First-principles data

CdZnS2 [P63mc], +2% biaxial strain in the (10-10) plane by DFT-PBEsol → mean atomic volume 22.4 Å^3/atom
SnSiGe2 [Pm] by DFT-PBEsol → mean atomic volume 24.6 Å^3/atom